| Formula | Space group | System | Functional | Result |
|---|---|---|---|---|
| gamma-SrRh2As2 | - | +3.6% uniaxial strain along [001] | OFR2 | density of states within about 0.2 eV of the Fermi level 0.529 states/eV per atom; energy relative to the unstrained cell 3.612 meV/atom; uniaxial stress, positive in tension 2.140 GPa |
| orthorhombic Sc2HfSe4 (scandium hafnium selenide) | Cmmm, No. 65 | - | LDA | density of states within about 0.2 eV of the Fermi level 0.467 states/eV per atom |
| tetragonal Pd3Pt intermetallic | I4/mmm, No. 139 | - | LDA | density of states within about 0.2 eV of the Fermi level 1.971 states/eV per atom; mean Fermi velocity 2.789 10⁵ m/s |
| Co2PdNi2 | C2/m | - | optB88-vdW | density of states within about 0.2 eV of the Fermi level 1.143 states/eV per atom; spin polarisation near the Fermi level -74.66 %; largest spin moment on one atom 1.685 μB |